{"compound": "cubic RhCuRb₂Cl₆", "space_group": "Fm-3m, No. 225", "method": "HSEsol", "calculated band gap [eV]": 1.60}